Calculated properties

Ba$_2$MnO$_4$ (I4/mmm, no. 139), substitutional Cs on the Ba site, 1/10 substitution
functional: r2SCAN
remark: not the ground state
lattice constant a: 3.933 Å
lattice constant c: 13.38 Å
mean distance from the doped site to its 9 nearest neighbours: 2.907 Å
change in volume per atom: 1.091 %

Y4SiSeS2 (P2/m)
functional: MVS
density of states within about 0.4 eV of the Fermi level: 0.311 states/eV per atom